{"compound": "Zr3Ta3Ir2", "space_group": "R32", "method": "PET-OMat-S (machine-learned potential)", "bulk modulus B0 [GPa]": 175}